Simulation summary

NaRa2O6I [Fm-3m] by DFT-LDA (remark: doubtful: it includes the strain energy of another functional's geometry) -> formation energy -2.20 eV/atom
intermetallic Fe3CoSn8 [P422] by MACE-MPA-0 (machine-learned potential) -> formation energy 0.01 eV/atom
NbV2C (niobium vanadium carbide) [Cmcm] by HSE06 hybrid DFT -> formation energy -0.53 eV/atom
ZrW2Si2 (zirconium tungsten silicide) [P4/mbm] by HSE06 hybrid DFT -> formation energy -0.23 eV/atom